TaWMoP3 (Cm), -1% biaxial strain in the (100) plane by GGA-PBE → mean atomic volume 14.8 Å³ per atom
TiSi₃O₈ (P2/m, monoclinic) by GGA-PBE → mean atomic volume 8.7 Å³ per atom